Simulation summary

1. Mn₂FeCo (space group P4mm, No. 99), +1.5% biaxial strain parallel to (110), zero out-of-plane strain: GGA-PBEsol magnetization M 1.7 μB per atom
2. RhCoCuNi (space group Pmm2), Pmm2 order with 50% unlike pairs: GGA-PBEsol magnetization M 0.8 μB per atom
3. La₇Fe₄Ni₁₂ (space group I-42m, No. 121): GGA-PBE magnetization M 0.4 μB per atom
4. K₃ErI₆ (space group Fm-3m, No. 225): GGA-PBEsol magnetization M 0.3 μB per atom
5. VMn4Al8 (space group I4/mmm): GGA-PBE magnetization M 0.6 μB per atom
6. HfV₃N₄ (space group Cmmm, No. 65), at the lattice parameters of HfTi₃N₄: vdW-DF-C09 (remark: doubtful) magnetization M 0.2 μB per atom
7. CoNi3B2 (space group C2): GGA-PBE magnetization M 0.1 μB per atom
8. Ru₅Cu₃ (space group Im-3m, No. 229), 8 GPa: GGA-PBE magnetization M 0.4 μB per atom